DFT results

Na2CdSTe (P3m1), Al substituting for Cd, 1 in 9 | HSE06 hybrid DFT | ΔE_sub: 1.04 eV
beta-CaB₂H₈ (No. 84), point defect Y_Ca, 1 out of 4 | HSE06 hybrid DFT | ΔE_sub: 1.33 eV